Mo (Im-3m), Mg_Mo-N_i pair, supercell with 108 lattice sites by r2SCAN => Mg–N distance in the lowest-energy configuration found 1.91 Å